wurtzite AlN co-doped with Li (8.33% of cation sites) and Ti (16.7% of cation sites), σ = 0, single SQS configuration, Al36Ti8Li4N48 | r²SCAN | static dielectric tensor component ε11 = ε22 at constant strain (3 ∥ c): 9.46 | c-axis static dielectric constant, strain-clamped: 11.61